Simulation summary

[LC-ωPBE-D3(BJ)/SMD//B3LYP-D4] the aqueous cleavage of the Ge-N bond of GeF3-NHGe(OH)3 (a cluster model of the oxidised surface of a nitride of Ge) by OH⁻, 3 further explicit waters, etchant at 1 mol/L, associative path (remark: this method missed its lab check; in ωB97M-V/SMD it lies below a neighboring minimum, so is no barrier from that side): ΔG‡ of TS2 (2 H transfers) measured from the separated reactants at 25 °C = -39.2 kJ mol⁻¹, ΔG(TS3, Ge–O formation) vs. separated reactants at 25 °C = -74.0 kJ mol⁻¹
[r²SCAN-D4/SMD//B3LYP-D4] breaking of the Si-N bond by H2PO4⁻(aq) in SiN_x modeled as the cluster SiH(OH)2-NHSiH3, plus 3 explicit H2O, etchant conc. 1 M, proceeding associatively (remark: this method missed its lab check; no saddle was found, so a constrained structure stands in for it; in ωB97M-V/SMD it lies below a neighboring minimum, so is no barrier from that side): ΔG of TS2 vs. separated reactants (Si–N cleavage, 25 °C) = -6.0 kJ mol⁻¹
[r²SCAN-D4/SMD//B3LYP-D4] breaking of the Si-O bond by H2O attack on Si(CH3)(OH)2-OSiH3 (a molecular model of low-k organosilicate) in aqueous media, 2 additional explicit water molecules, pure water, associative mechanism (remark: this method missed its lab check; in ωB97M-V/SMD it lies below a neighboring minimum, so is no barrier from that side): relative Gibbs energy of TS2 (hydrogen transfer, 25 °C, separated reactants as zero) = 93.7 kJ mol⁻¹
[r²SCAN-D4/SMD//B3LYP-D4] aqueous-phase scission of the silicon–oxygen bond in SiF3-OSiH3 (a molecular model for SiO2) by the H2F3⁻ ion, plus 3 explicit H2O, etchant conc. 1 M, proceeding associatively (remark: this method missed its lab check): Gibbs free energy of TS2 (Si–F bond formation and 4 H transfers) relative to the separated reactants at 25 °C = -1.0 kJ mol⁻¹, free energy at 25 °C of the third activated complex (cleavage of the Si-O bond) with the separated reactants taken as zero = -20.4 kJ mol⁻¹
[ωB97M-V/C-PCM//B3LYP-D4] Si(NH2)3-NH2 + H3O⁺ acid hydrolysis reaction in water (Si–N cleavage, silicon nitride cluster model), plus 6 explicit H2O, etchant conc. 1 M, proceeding associatively (remark: this method missed its lab check; in ωB97M-V/SMD it lies below a neighboring minimum, so is no barrier from that side): relative Gibbs energy of TS2 (hydrogen transfer, 25 °C, separated reactants as zero) = -15.7 kJ mol⁻¹, G_rel of the 3rd TS (2 H transfers, T = 25 °C, separated reactants as reference) = -11.1 kJ mol⁻¹
[r²SCAN-D4/SMD//B3LYP-D4] Zr-O bond breaking by H3PO4(aq) in ZrO2 modeled as a Zr(OH)3-OZr(OH)3 cluster, 4 additional explicit water molecules, 1 M etchant, pathway in which the metal first binds the incoming group (remark: this method missed its lab check; in ωB97M-V/SMD it lies below a neighboring minimum, so is no barrier from that side; includes the metal's uptake of water; the metal may hold too few waters; forms with a further bridge, which can be much lower, were left out): relative Gibbs energy of TS2 (hydrogen transfer, 25 °C, separated reactants as zero) = -109.8 kJ mol⁻¹
[ωB97M-V/C-PCM//B3LYP-D4] cleavage by HF with HCl of the Si–O bond of Si(NH2)2(OH)–OSiH3, a silicon oxynitride cluster, in aqueous medium, associative route in 1 M pre-associated etchant with 3 extra explicit solvent waters (remark: this method missed its lab check; in ωB97M-V/SMD it lies below a neighboring minimum, so is no barrier from that side): relative Gibbs energy of TS2 (hydrogen transfer, 25 °C, separated reactants as zero) = -50.3 kJ mol⁻¹, ΔG‡ of TS5 measured from the separated reactants (H-transfer step, 25 °C) = -97.2 kJ mol⁻¹, ΔG(TS6) vs. separated reactants, H transfer, T = 25 °C = -84.9 kJ mol⁻¹
[ωB97M-V/SMD//B3LYP-D4] aqueous cleavage of the Si-O bond of Si(OH)F2-OH by F⁻ with NH4⁺, associative route in 1 M pre-associated etchant with 3 extra explicit solvent waters (remark: this method missed its lab check; in ωB97M-V/SMD it lies below a neighboring minimum, so is no barrier from that side): ΔG‡ of TS2 (2 H transfers) measured from the separated reactants at 25 °C = 28.5 kJ mol⁻¹
[PBE0-D3(BJ)/SMD//B3LYP-D4] the aqueous cleavage of the Ge-Ge bond of Ge(OGeH3)(GeH3)2-GeH3 (a cluster model of germanium under its native oxide) by HF, 3 further explicit waters, etchant at 1 mol/L, direct path with no adduct (remark: this method missed its lab check; in ωB97M-V/SMD it lies below a neighboring minimum, so is no barrier from that side): relative Gibbs energy of TS2 (hydrogen transfer, 25 °C, separated reactants as zero) = 124.1 kJ mol⁻¹
[ωB97M-V/SMD//B3LYP-D4] F⁻-induced scission of the Si-Cl bond of the halogen-etched Si model cluster Si(SiH3)3-Cl in water, plus 6 explicit H2O, etchant conc. 1 M, proceeding associatively (remark: this method missed its lab check; no saddle was found, so a constrained structure stands in for it): ΔG of TS2 vs. separated reactants (Si–Cl cleavage, 25 °C) = -27.4 kJ mol⁻¹
[PBE0-D3(BJ)/SMD//B3LYP-D4] the aqueous cleavage of the Hf-O bond of Hf(OSiH3)2(OH)-OSiH3 (a cluster model of a silicate of Hf) by HF with H3O⁺, 3 further explicit waters, etchant at 1 mol/L, its parts already together, a path on which the metal first binds the new group (remark: this method missed its lab check; in ωB97M-V/SMD it lies below a neighboring minimum, so is no barrier from that side; includes the metal's uptake of water; the metal may hold too few waters; forms with a further bridge, which can be much lower, were left out): relative Gibbs energy of TS2 (hydrogen transfer, 25 °C, separated reactants as zero) = -79.9 kJ mol⁻¹